crystal; space group; theory; E_f [eV/atom]
CaBiF6; R-3, #148; DFT-r2SCAN; -2.9